DFT results

Q: What does HSE give for CaRh3Ge2 (P6/mmm) (-3% uniaxial strain along [0001], other dimensions held)?
A: The computed band gap is 0.0 eV.

Q: What does optB88-vdW give for Zr3S2Se2Te2 (P3m1) (remark: doubtful: it includes the strain energy of another functional's geometry)?
A: The energy of formation is -1.2 eV per atom.

Task: estimate the r2SCAN+D3(BJ) result for C2H2N2S (Pnma) (at 4 GPa) (remark: doubtful: two programs disagree under rVV10).
Answer: lattice constant a 9.643 Å

Task: estimate the GGA-PBEsol result for Cu2CdTiSe4 (Amm2).
Answer: volume 23 Å³ per atom

Q: What does GGA-PBEsol give for TaNb3Mo3Al (R3) (+0.75% biaxial strain in the (11-20) plane)?
A: The volume is 17 Å³ per atom.

Task: estimate the MACE-MPA-0 (machine-learned potential) result for TaCo4Al3 (P4/mmm).
Answer: lowest optical phonon at the zone centre (negative if imaginary) 78.20 cm⁻¹

Q: What does r²SCAN give for InGaTa2O8 (Cm)?
A: The hole mass (harmonic mean over directions) is 2.893 m_e.

Task: estimate the GGA-PBEsol result for RbKNaSb (P-6m2).
Answer: volume 38 Å³ per atom